When LiPt₂In₂Sn [P6₃/mmc] is calculated with DFT (r2SCAN), the calculated density is 11.05 g/cm³, the atomisation energy per atom is 4.05 eV per atom and the Fermi-level density of states is 0.288 per eV per atom.
When (BF₃)(CF₄)₂(ClO₂F) [P1] is calculated with r2SCAN+rVV10, the modulus of elasticity in shear is 4 GPa and the Young's modulus is 11 GPa.
When Rb4LiSn8TeI3Br8Cl8 [P1] is calculated with HSEsol, the theoretical energy band gap is 2.77 eV.
When BaNiC₂ [P4₁] (temperature: 600, bands: hse06, carriers: holes, doping: 19) is calculated with strained cells' levels (r2SCAN, without spin-orbit coupling), the DP constant for holes is 1.5 eV.